Relaxed structures from a DFT study of interstitial C near the interface of nitrided SiO2 on the polar faces of 4H-SiC

They can include metastable forms and reference structures, such as a clean host or a free molecule. Learned potentials proposed many of the starting structures, and made any amorphous part.

A periodic cell (C84H3N13O62Si122), relaxed in r2SCAN:
284
Lattice="11.0972 0 0 -0.4268 11.089 0 -0.4669 -0.38 26.8402" pbc="T T T"
C 7.975 0.712 0.538
C 2.018 2.075 0.7
C 6.333 6.524 0.748
C 3.277 7.299 0.69
C 0.199 7.961 0.677
C 10.12 2.951 0.788
N 4.996 1.39 0.915
C 1.207 5.073 0.858
N 8.359 8.796 0.871
N 5.394 9.576 0.856
N 2.439 10.263 0.931
N 10.532 10.985 0.881
N 7.086 3.619 0.965
N 4.184 4.297 0.968
N 9.243 5.837 1.001
Si 7.091 10.017 1.246
Si 1.566 0.342 1.341
Si 9.718 1.147 1.299
Si 6.671 1.913 1.344
Si 5.02 7.862 1.27
Si 1.984 8.564 1.323
Si 10.03 9.301 1.276
Si 4.129 10.77 1.349
Si 3.748 2.6 1.354
Si 0.755 3.346 1.415
Si 8.769 4.147 1.424
Si 5.834 4.787 1.431
Si 2.936 5.527 1.423
Si 8.039 7.087 1.397
Si -0.166 6.264 1.461
C 1.565 0.403 3.225
C 9.671 1.146 3.203
C 6.7 1.867 3.236
C 4.988 7.779 3.187
C 1.981 8.514 3.223
C 10.104 9.252 3.184
C 7.115 10.038 3.176
C 4.132 10.745 3.237
C 3.704 2.602 3.252
C 0.737 3.35 3.281
C 8.824 4.099 3.291
C 5.849 4.837 3.298
C 2.875 5.575 3.292
C -0.126 6.303 3.313
C 7.972 7.068 3.273
Si 3.711 9.016 3.843
Si 0.691 9.769 3.83
Si 8.821 10.5 3.837
Si 6.266 0.15 3.87
Si 3.274 0.878 3.877
Si 0.285 1.624 3.872
Si 8.397 2.365 3.882
Si 5.418 3.098 3.893
Si 2.444 3.838 3.907
Si 10.539 4.575 3.916
Si 7.551 5.338 3.917
Si 4.579 6.071 3.899
Si 1.585 6.798 3.905
Si 9.681 7.554 3.897
Si 6.692 8.307 3.855
C 0.671 9.789 5.706
C 8.812 10.495 5.745
C 6.263 0.146 5.772
C 3.276 0.875 5.774
C 0.28 1.635 5.764
C 8.401 2.363 5.776
C 5.425 3.096 5.784
C 2.441 3.842 5.791
C 10.544 4.587 5.792
C 7.555 5.331 5.799
C 4.584 6.063 5.789
C 1.592 6.819 5.809
C 9.68 7.554 5.782
C 6.687 8.287 5.768
C 3.718 9.009 5.754
Si 1.972 8.6 6.29
Si 1.554 0.401 6.375
Si 9.675 1.122 6.388
Si 6.7 1.863 6.41
Si 3.721 2.598 6.402
Si 0.726 3.357 6.407
Si 8.832 4.092 6.403
Si 5.855 4.821 6.421
Si 2.888 5.566 6.413
Si -0.139 6.323 6.407
Si 7.979 7.056 6.415
Si 4.993 7.776 6.417
Si 10.085 9.275 6.416
Si 7.11 10.006 6.405
Si 4.133 10.733 6.4
C 1.692 8.849 8.1
C 1.535 0.435 8.26
C 9.673 1.116 8.269
C 6.702 1.853 8.303
C 3.741 2.551 8.283
C 0.732 3.372 8.291
C 8.828 4.083 8.278
C 5.868 4.798 8.316
C 2.938 5.435 8.289
C -0.158 6.306 8.268
C 8.004 7.037 8.31
C 5.074 7.739 8.315
C 10.019 9.278 8.31
C 7.083 9.996 8.303
C 4.133 10.705 8.303
C 2.089 7.758 8.837
Si -0.151 -0.108 8.927
Si 7.977 0.622 8.932
Si 5.006 1.338 8.938
Si 2.017 2.114 8.883
Si 10.097 2.844 8.866
Si 7.145 3.574 8.938
Si 1.178 5.137 8.901
Si 9.275 5.796 8.927
Si 8.367 8.781 8.944
Si 2.4 10.359 8.916
Si 4.183 4.235 8.952
Si 6.341 6.517 8.951
Si 0.228 8.028 8.96
Si 5.405 9.473 8.962
Si 3.597 6.984 9.119
C 2.047 2.064 10.748
C 10.095 2.835 10.719
C -0.116 -0.099 10.84
C 7.99 0.625 10.834
C 4.998 1.344 10.835
C 7.149 3.581 10.835
C 1.185 5.116 10.765
C 9.283 5.793 10.836
C 8.401 8.774 10.844
C 2.421 10.213 10.831
C 4.165 4.293 10.867
C 6.302 6.524 10.855
C 0.249 8.036 10.885
C 5.414 9.464 10.865
C 3.368 7.207 10.985
Si 0.74 3.339 11.159
Si 9.711 1.143 11.44
Si 6.704 1.859 11.448
Si 8.875 4.059 11.444
Si 1.585 0.383 11.494
Si 3.711 2.573 11.473
Si 5.881 4.802 11.494
Si 2.865 5.493 11.544
Si -0.114 6.283 11.494
Si 8.01 7.039 11.453
Si 1.99 8.468 11.474
Si 10.103 9.287 11.496
Si 7.12 9.994 11.469
Si 4.138 10.706 11.463
Si 5.046 7.736 11.565
C 0.745 3.324 12.886
C 9.728 1.168 13.342
C 6.688 1.875 13.318
C 8.012 7.051 13.32
C 3.695 2.594 13.383
C 8.909 4.045 13.366
C 5.914 4.821 13.41
C 1.982 8.475 13.371
C 10.111 9.314 13.407
C 7.116 10.005 13.359
C 4.138 10.7 13.356
C 1.596 0.406 13.491
C 2.839 5.477 13.471
C -0.117 6.247 13.456
C 5.002 7.718 13.473
Si 0.361 1.829 13.903
Si 8.41 2.354 13.934
Si 2.219 3.715 13.918
Si -0.366 4.375 13.912
Si 7.674 5.323 13.94
Si 3.694 8.975 13.945
Si 6.257 0.152 13.956
Si 3.336 0.873 14.015
Si 5.428 3.116 14.003
Si 9.69 7.578 13.972
Si 6.728 8.264 14.014
Si 8.809 10.555 13.963
Si 4.57 5.953 14.086
Si 1.578 6.723 14.097
Si 0.723 9.736 14.074
C 0.735 3.279 15.21
H 6.767 8.267 15.494
O 3.636 0.954 15.643
O 8.385 2.192 15.575
O 7.963 5.443 15.557
O 3.49 8.948 15.568
O 8.556 10.743 15.599
N 6.299 0.403 15.702
O 4.574 5.68 15.726
N 9.515 7.77 15.684
N 5.375 3.094 15.766
N 0.741 9.428 15.827
N 1.644 6.798 15.878
Si 7.92 0.756 16.206
Si 5.053 1.454 16.307
H 0.715 3.247 16.299
Si 2.138 8.443 16.309
Si 8.998 6.314 16.447
O 10.371 5.441 16.717
Si -0.616 8.775 16.71
Si 5.024 4.486 16.752
Si 0.623 6.258 17.192
O 6.139 5.154 17.736
O 0.04 7.687 17.738
O 7.912 0.876 17.785
O 3.919 3.929 17.844
O 8.234 6.765 17.769
O 2.595 8.437 17.837
O 9.758 9.687 17.836
O 4.9 1.508 17.924
Si 6.883 6.343 18.536
O 1.172 5.659 18.618
O 5.962 7.67 18.694
O 0.29 0.644 18.828
Si 3.997 2.588 18.766
O 2.514 1.995 18.987
Si 10.012 10.47 19.223
Si 7.622 0.387 19.289
O 6.033 10.337 19.332
Si 2.475 8.859 19.376
O 2.087 10.428 19.403
Si 1.722 0.742 19.585
Si 5.543 8.831 19.746
O 9.008 -0.236 19.798
O 7.439 5.813 19.951
Si 0.688 6.379 20.032
O 3.955 8.771 20.006
O 10.146 6.219 20.122
O 1.437 7.84 20.106
O 7.411 1.736 20.15
O 4.636 2.814 20.223
O -0.378 9.803 20.561
Si 8.811 5.524 20.761
O 8.932 3.895 20.874
O 6.236 8.44 21.146
O 1.4 0.868 21.182
Si 7.923 2.712 21.351
O 1.196 5.65 21.392
Si 5.132 2.62 21.745
Si 0.202 10.666 21.833
O 6.553 3.385 21.918
O 5.433 1.074 22.15
O 8.579 6.145 22.226
O 7.58 10.435 22.159
O 8.661 1.838 22.503
Si 6.6 9.207 22.504
O 3.984 3.126 22.749
O 10.516 0.024 22.782
O 1.26 9.9 22.794
Si 8.964 0.326 23.004
Si 1.293 5.786 22.995
O 5.298 9.807 23.245
O 2.346 6.928 23.438
Si 5.272 0.237 23.527
Si 7.728 6.618 23.493
O 7.337 8.173 23.457
O 1.83 4.379 23.551
O 6.393 5.715 23.658
O -0.101 6.134 23.727
O 3.71 0.229 23.861
Si 3.184 3.667 24.034
Si 2.029 10.36 24.153
O 8.612 0.011 24.571
O 4.586 7.325 24.694
O 6.13 0.87 24.769
O 4.199 4.686 24.777
Si 5.295 5.869 24.823
O 8.631 6.541 24.811
Si 2.988 7.53 24.786
O 2.568 9.064 24.931
O 1.497 0.138 25.115
O 2.648 2.536 25.059
Si 10.122 6.057 25.088
O -0.062 2.166 25.194
O 8.26 2.372 25.337
Si 7.59 0.871 25.506
O 9.974 4.475 25.451
Si 1.416 1.662 25.666
Si 9.725 2.917 25.809
O 2.521 6.705 26.113
O -0.289 7.153 26.109
O 6.13 5.868 26.201
H 0.788 4.702 26.608

A periodic cell (C84H3N13O62Si122), relaxed in r2SCAN:
284
Lattice="11.0972 0 0 -0.4268 11.089 0 -0.4669 -0.38 26.8402" pbc="T T T"
C 7.998 0.71 0.539
C 2.039 2.067 0.706
C 6.357 6.52 0.74
C 3.3 7.295 0.684
C 0.221 7.955 0.68
C 10.142 2.946 0.79
N 5.421 9.575 0.849
N 5.02 1.392 0.906
C 1.229 5.066 0.859
N 8.388 8.792 0.876
N 2.463 10.259 0.929
N 10.556 10.978 0.889
N 7.11 3.617 0.963
N 4.207 4.295 0.966
N 9.267 5.831 1
Si 7.118 10.014 1.244
Si 9.742 1.142 1.302
Si 6.694 1.913 1.342
Si 5.047 7.857 1.257
Si 2.008 8.559 1.321
Si 10.058 9.295 1.286
Si 4.155 10.772 1.339
Si 1.589 0.333 1.35
Si 3.771 2.598 1.352
Si 0.776 3.34 1.419
Si 8.791 4.143 1.426
Si 5.857 4.785 1.429
Si 2.958 5.524 1.421
Si 8.064 7.082 1.395
Si -0.143 6.257 1.462
C 1.59 0.388 3.239
C 9.697 1.14 3.207
C 6.725 1.867 3.232
C 3.726 2.599 3.25
C 5.02 7.774 3.169
C 2.012 8.508 3.221
C 10.136 9.244 3.199
C 7.145 10.034 3.175
C 4.162 10.751 3.221
C 0.758 3.341 3.285
C 8.846 4.095 3.293
C 5.871 4.834 3.295
C 2.897 5.572 3.29
C -0.104 6.295 3.314
C 7.997 7.061 3.27
Si 3.753 9.019 3.816
Si 8.851 10.493 3.84
Si 6.295 0.15 3.862
Si 3.301 0.876 3.878
Si 0.312 1.614 3.879
Si 8.421 2.359 3.882
Si 5.439 3.096 3.892
Si 2.466 3.835 3.907
Si 10.562 4.567 3.918
Si 7.571 5.334 3.917
Si 4.6 6.071 3.897
Si 1.606 6.794 3.903
Si 9.704 7.545 3.899
Si 6.718 8.302 3.85
Si 0.728 9.75 3.854
C 3.787 9.025 5.698
C 6.3 0.15 5.762
C 3.301 0.876 5.776
C 0.31 1.617 5.773
C 8.427 2.354 5.776
C 5.443 3.096 5.783
C 2.458 3.841 5.788
C 10.562 4.577 5.798
C 7.571 5.326 5.8
C 4.599 6.069 5.784
C 1.605 6.814 5.805
C 9.697 7.541 5.787
C 6.719 8.284 5.761
C 0.729 9.747 5.756
C 8.851 10.483 5.751
Si 2.087 8.57 6.284
Si 1.587 0.379 6.387
Si 9.701 1.112 6.392
Si 6.722 1.866 6.407
Si 3.736 2.604 6.405
Si 0.747 3.345 6.41
Si 8.844 4.083 6.402
Si 5.864 4.826 6.42
Si 2.898 5.568 6.412
Si -0.126 6.315 6.408
Si 7.991 7.049 6.42
Si 5.026 7.782 6.421
Si 10.122 9.253 6.411
Si 7.138 10.002 6.396
Si 4.171 10.743 6.385
C 2.434 8.662 8.089
C 1.569 0.372 8.273
C 9.694 1.101 8.276
C 6.717 1.862 8.3
C 3.738 2.592 8.286
C 0.74 3.352 8.294
C 8.811 4.053 8.276
C 5.862 4.807 8.311
C 2.91 5.532 8.276
C -0.217 6.234 8.281
C 7.998 7.029 8.32
C 5.076 7.742 8.316
C 10.038 9.275 8.313
C 7.104 10.005 8.293
C 4.189 10.762 8.288
C 1.577 7.881 8.83
Si -0.128 -0.114 8.949
Si 7.985 0.628 8.934
Si 5.018 1.379 8.933
Si 2.029 2.092 8.886
Si 10.099 2.833 8.87
Si 7.127 3.575 8.938
Si 4.157 4.312 8.939
Si 1.178 5.131 8.902
Si 9.221 5.744 8.941
Si 8.345 8.782 8.945
Si 5.418 9.478 8.941
Si 2.488 10.333 8.909
Si 6.303 6.527 8.951
Si 3.337 7.245 8.959
Si -0.113 7.916 9.13
C 10.081 2.833 10.723
C 7.979 0.63 10.836
C 4.982 1.358 10.831
C 2.034 2.067 10.75
C 7.127 3.584 10.836
C 1.158 5.121 10.766
C 9.25 5.778 10.85
C 8.381 8.778 10.848
C 5.402 9.481 10.849
C 2.405 10.214 10.826
C -0.127 -0.107 10.856
C 4.142 4.321 10.855
C 6.276 6.532 10.852
C 3.308 7.272 10.886
C 0.166 8 10.994
Si 0.727 3.34 11.16
Si 9.697 1.143 11.449
Si 6.687 1.864 11.45
Si 1.578 0.386 11.496
Si 3.697 2.596 11.463
Si 8.85 4.046 11.454
Si 5.858 4.814 11.487
Si 2.849 5.545 11.493
Si 7.977 7.038 11.457
Si 4.995 7.748 11.514
Si 1.96 8.475 11.476
Si 10.058 9.298 11.547
Si 7.096 10.002 11.469
Si 4.124 10.714 11.456
Si -0.154 6.241 11.55
C 0.723 3.327 12.887
C 6.669 1.878 13.32
C 7.989 7.055 13.323
C 9.711 1.169 13.352
C 3.678 2.606 13.375
C 8.888 4.041 13.375
C 5.895 4.827 13.406
C 2.819 5.5 13.44
C 4.967 7.723 13.438
C 1.95 8.482 13.372
C 10.082 9.323 13.439
C 7.094 10.01 13.359
C 4.118 10.707 13.35
C 1.581 0.408 13.491
C -0.145 6.231 13.491
Si 0.35 1.831 13.906
Si 8.389 2.354 13.942
Si 2.205 3.731 13.9
Si -0.386 4.366 13.933
Si 7.653 5.325 13.944
Si 3.67 8.979 13.933
Si 6.234 0.157 13.957
Si 3.319 0.883 14.009
Si 5.409 3.124 13.999
Si 9.662 7.579 13.989
Si 6.691 8.264 13.997
Si 8.78 10.56 13.981
Si 4.546 5.963 14.069
Si 1.56 6.727 14.098
Si 0.705 9.742 14.086
C 0.73 3.28 15.211
H 6.716 8.263 15.478
O 3.616 0.966 15.637
O 8.362 2.195 15.583
O 7.949 5.446 15.56
O 3.474 8.949 15.558
O 8.525 10.745 15.613
N 6.274 0.408 15.703
O 4.549 5.685 15.712
N 9.495 7.771 15.699
N 5.356 3.102 15.762
N 0.728 9.429 15.836
N 1.632 6.799 15.878
Si 7.892 0.761 16.215
Si 5.032 1.464 16.303
H 0.719 3.246 16.3
Si 2.129 8.443 16.309
Si 8.984 6.312 16.456
Si 5.003 4.496 16.745
O 10.36 5.441 16.721
Si -0.627 8.774 16.719
Si 0.613 6.257 17.192
O 6.118 5.165 17.729
O 0.032 7.685 17.743
O 7.885 0.879 17.793
O 3.905 3.936 17.844
O 8.224 6.76 17.78
O 2.594 8.436 17.835
O 9.751 9.688 17.845
O 4.884 1.515 17.921
Si 6.87 6.34 18.543
O 1.168 5.657 18.616
O 5.954 7.67 18.706
O 0.283 0.649 18.832
Si 3.988 2.596 18.766
O 2.506 2.001 18.991
Si 10.007 10.474 19.229
Si 7.612 0.388 19.297
O 6.026 10.336 19.348
Si 2.468 8.859 19.374
O 2.079 10.429 19.396
Si 1.719 0.744 19.585
O 9.002 -0.228 19.801
Si 5.534 8.831 19.759
O 7.429 5.801 19.954
Si 0.684 6.377 20.03
O 3.945 8.771 20.013
O 10.143 6.213 20.117
O 1.429 7.839 20.103
O 7.403 1.737 20.158
O 4.635 2.815 20.222
O -0.382 9.807 20.566
Si 8.807 5.52 20.759
O 8.93 3.892 20.879
O 1.404 0.867 21.184
O 6.226 8.437 21.159
Si 7.92 2.711 21.357
O 1.196 5.649 21.391
Si 5.131 2.618 21.744
Si 0.206 10.668 21.836
O 6.55 3.386 21.922
O 5.438 1.073 22.152
O 8.584 6.15 22.221
O 7.59 10.427 22.16
O 8.659 1.834 22.506
Si 6.605 9.205 22.514
O 3.981 3.12 22.747
O 10.523 0.029 22.786
O 1.267 9.901 22.795
Si 8.969 0.323 23.005
Si 1.3 5.785 22.993
O 5.31 9.81 23.259
O 2.36 6.922 23.433
Si 5.281 0.241 23.534
Si 7.737 6.615 23.494
O 7.345 8.17 23.465
O 1.834 4.377 23.553
O 6.403 5.71 23.653
O -0.09 6.138 23.727
O 3.72 0.229 23.866
Si 3.189 3.664 24.035
Si 2.04 10.357 24.153
O 8.619 0.006 24.571
O 4.599 7.318 24.697
O 6.142 0.877 24.773
O 4.208 4.681 24.773
Si 5.307 5.861 24.821
O 8.641 6.531 24.811
Si 3.001 7.524 24.782
O 2.581 9.059 24.925
O 1.509 0.131 25.12
O 2.657 2.534 25.063
Si 10.135 6.054 25.09
O -0.047 2.159 25.198
O 8.278 2.37 25.34
Si 7.604 0.871 25.509
O 9.996 4.47 25.451
Si 1.43 1.654 25.672
Si 9.743 2.913 25.812
O 2.53 6.702 26.109
O -0.278 7.15 26.111
O 6.15 5.854 26.194
H 0.807 4.693 26.609

A periodic cell (C84H3N13O62Si122, charge +1, net moment 1 μB), relaxed in r2SCAN:
284
Lattice="11.0972 0 0 -0.4268 11.089 0 -0.4669 -0.38 26.8402" pbc="T T T"
C 7.973 0.69 0.536
C 2.015 2.048 0.699
C 6.327 6.498 0.74
C 3.273 7.273 0.674
C 0.192 7.935 0.662
C 10.118 2.928 0.784
C 1.203 5.041 0.841
N 4.993 1.359 0.916
N 8.354 8.772 0.868
N 5.39 9.553 0.855
N 2.436 10.236 0.929
N 10.529 10.96 0.881
N 7.081 3.589 0.962
N 4.187 4.261 0.952
N 9.227 5.807 0.984
Si 7.088 9.996 1.235
Si 1.564 0.317 1.331
Si 9.716 1.125 1.292
Si 6.669 1.885 1.339
Si 3.746 2.57 1.345
Si 5.015 7.838 1.256
Si 1.98 8.536 1.304
Si 10.026 9.276 1.262
Si 4.125 10.743 1.344
Si 0.753 3.317 1.409
Si 8.761 4.119 1.412
Si 5.83 4.759 1.418
Si 2.939 5.491 1.39
Si -0.181 6.23 1.426
Si 8.031 7.061 1.383
C 1.566 0.373 3.224
C 9.673 1.123 3.203
C 6.696 1.84 3.237
C 4.983 7.757 3.183
C 1.974 8.477 3.213
C 10.1 9.226 3.18
C 7.111 10.017 3.173
C 4.127 10.717 3.24
C 3.703 2.574 3.25
C 0.736 3.319 3.282
C 8.815 4.071 3.285
C 5.845 4.812 3.291
C 2.882 5.535 3.256
C -0.147 6.264 3.277
C 7.966 7.043 3.265
Si 1.57 6.731 3.824
Si 6.69 8.286 3.843
Si 3.705 8.989 3.835
Si 0.688 9.741 3.81
Si 8.817 10.48 3.825
Si 6.26 0.126 3.868
Si 3.274 0.854 3.877
Si 0.289 1.592 3.874
Si 8.393 2.338 3.877
Si 5.416 3.075 3.889
Si 2.446 3.811 3.897
Si 10.53 4.54 3.899
Si 7.545 5.314 3.906
Si 4.574 6.047 3.883
Si 9.677 7.525 3.876
C 1.556 6.699 5.694
C 0.677 9.747 5.706
C 8.809 10.48 5.738
C 6.249 0.123 5.78
C 3.277 0.86 5.783
C 0.297 1.592 5.78
C 8.4 2.336 5.776
C 5.424 3.082 5.785
C 2.445 3.821 5.792
C 10.531 4.543 5.784
C 7.55 5.314 5.794
C 4.576 6.051 5.781
C 9.68 7.528 5.774
C 6.686 8.276 5.76
C 3.682 8.976 5.772
Si 1.925 8.438 6.134
Si 1.58 0.353 6.395
Si 9.682 1.104 6.388
Si 6.697 1.848 6.409
Si 3.723 2.589 6.406
Si 0.731 3.326 6.399
Si 8.82 4.067 6.395
Si 5.849 4.812 6.413
Si 2.878 5.551 6.392
Si -0.152 6.272 6.373
Si 7.972 7.04 6.405
Si 4.996 7.764 6.408
Si 10.075 9.26 6.382
Si 7.107 9.995 6.398
Si 4.115 10.718 6.414
C 1.511 8.382 7.916
C 1.592 0.347 8.3
C 9.695 1.114 8.275
C 6.719 1.871 8.305
C 3.734 2.605 8.293
C 0.744 3.351 8.287
C 8.825 4.079 8.274
C 5.858 4.817 8.311
C 2.896 5.592 8.292
C -0.158 6.271 8.267
C 8.011 7.041 8.307
C 5.106 7.765 8.307
C 10.012 9.305 8.29
C 7.103 10.015 8.3
C 4.168 10.764 8.327
C 2.505 8.651 8.734
Si 7.992 0.64 8.942
Si 2.03 2.097 8.899
Si 10.1 2.846 8.872
Si 7.139 3.591 8.942
Si 1.178 5.114 8.902
Si 9.257 5.779 8.934
Si 0.036 8.001 8.945
Si 8.353 8.791 8.947
Si -0.127 -0.095 8.954
Si 5.027 1.401 8.954
Si 4.156 4.322 8.952
Si 6.337 6.527 8.95
Si 5.433 9.509 8.967
Si 3.53 7.183 9.061
Si 2.516 10.436 9.137
C 10.097 2.851 10.724
C 7.997 0.646 10.842
C 2.05 2.09 10.764
C 7.152 3.61 10.839
C 1.181 5.127 10.763
C 9.285 5.812 10.837
C 0.282 8.044 10.829
C 8.414 8.793 10.842
C -0.099 -0.078 10.86
C 5.011 1.387 10.853
C 4.158 4.337 10.865
C 6.298 6.551 10.85
C 3.328 7.256 10.929
C 5.416 9.499 10.872
C 2.443 10.312 10.987
Si 0.738 3.355 11.172
Si 9.715 1.163 11.456
Si 6.717 1.891 11.466
Si 3.715 2.614 11.486
Si 8.877 4.077 11.455
Si 5.879 4.831 11.497
Si 2.859 5.533 11.533
Si -0.109 6.292 11.498
Si 8.006 7.059 11.456
Si 5.028 7.763 11.545
Si 2.003 8.521 11.485
Si 10.119 9.305 11.494
Si 7.129 10.017 11.481
Si 4.175 10.763 11.531
Si 1.582 0.444 11.575
C 0.744 3.346 12.898
C 6.698 1.9 13.333
C 8.012 7.073 13.317
C 9.735 1.191 13.352
C 3.698 2.625 13.395
C 8.912 4.069 13.372
C 5.914 4.845 13.408
C -0.115 6.275 13.447
C 1.977 8.5 13.373
C 10.124 9.328 13.398
C 7.125 10.026 13.366
C 4.161 10.733 13.403
C 1.593 0.444 13.543
C 2.836 5.512 13.456
C 4.991 7.739 13.452
Si 0.36 1.865 13.937
Si 2.221 3.75 13.922
Si -0.365 4.406 13.921
Si 7.672 5.347 13.944
Si 6.277 0.179 13.989
Si 3.346 0.907 14.05
Si 8.418 2.378 13.952
Si 5.435 3.142 14.016
Si 9.688 7.6 13.976
Si 6.721 8.281 14.007
Si 3.696 8.998 13.954
Si 8.819 10.574 13.968
Si 4.566 5.975 14.085
Si 1.578 6.75 14.101
Si 0.727 9.759 14.096
C 0.738 3.328 15.221
H 6.742 8.275 15.486
O 8.41 2.213 15.59
O 7.955 5.47 15.556
O 3.487 8.954 15.572
O 8.576 10.761 15.601
N 6.326 0.431 15.726
O 3.656 0.989 15.669
O 4.561 5.694 15.719
N 9.511 7.794 15.683
N 5.392 3.12 15.773
N 0.743 9.44 15.837
N 1.639 6.809 15.874
Si 7.949 0.777 16.228
Si 5.079 1.484 16.33
H 0.719 3.306 16.31
Si 2.138 8.448 16.322
Si 8.992 6.338 16.451
O 10.364 5.461 16.703
Si -0.618 8.792 16.72
Si 5.022 4.509 16.759
Si 0.617 6.267 17.192
O 6.139 5.181 17.729
O 0.038 7.697 17.736
O 7.945 0.888 17.804
O 3.919 3.943 17.846
O 8.232 6.792 17.77
O 2.604 8.425 17.843
O 9.758 9.704 17.841
O 4.929 1.539 17.942
Si 6.883 6.362 18.542
O 1.168 5.661 18.61
O 5.959 7.685 18.696
O 0.291 0.657 18.837
Si 4.004 2.607 18.778
O 2.527 1.995 18.986
Si 10.016 10.48 19.234
Si 7.631 0.394 19.305
O 6.038 10.349 19.334
Si 2.478 8.859 19.382
O 2.083 10.427 19.385
Si 1.73 0.745 19.586
O 9.013 -0.234 19.818
Si 5.545 8.845 19.752
O 7.443 5.815 19.945
Si 0.692 6.376 20.032
O 3.957 8.785 20.015
O 10.151 6.218 20.12
O 1.441 7.835 20.107
O 7.414 1.742 20.163
O 4.638 2.839 20.235
O -0.368 9.803 20.561
Si 8.813 5.527 20.761
O 8.933 3.9 20.885
O 6.245 8.445 21.146
O 1.418 0.862 21.186
Si 7.928 2.716 21.365
O 1.204 5.636 21.384
Si 5.135 2.622 21.754
Si 0.212 10.664 21.833
O 6.557 3.383 21.937
O 5.429 1.071 22.147
O 8.575 6.157 22.22
O 7.581 10.436 22.17
O 8.669 1.838 22.514
Si 6.601 9.207 22.509
O 10.525 0.023 22.781
O 3.985 3.116 22.76
O 1.265 9.888 22.793
Si 8.974 0.324 23.006
Si 1.295 5.774 22.986
O 5.292 9.801 23.242
O 2.349 6.916 23.43
Si 5.268 0.232 23.521
Si 7.721 6.617 23.488
O 7.331 8.172 23.469
O 1.825 4.368 23.555
O 6.386 5.711 23.651
O -0.102 6.122 23.711
O 3.709 0.224 23.867
Si 3.18 3.658 24.038
Si 2.033 10.348 24.15
O 8.626 0.007 24.576
O 4.585 7.314 24.708
O 6.13 0.857 24.768
O 4.192 4.677 24.784
Si 5.292 5.856 24.818
O 8.625 6.523 24.806
Si 2.987 7.518 24.777
O 2.569 9.052 24.931
O 1.496 0.119 25.118
O 2.642 2.527 25.067
Si 10.119 6.04 25.067
O -0.067 2.146 25.193
O 8.251 2.365 25.344
O 9.978 4.459 25.445
Si 7.589 0.859 25.499
Si 1.413 1.643 25.659
Si 9.722 2.902 25.8
O 2.507 6.69 26.102
O -0.293 7.132 26.096
O 6.132 5.844 26.196
H 0.779 4.656 26.591
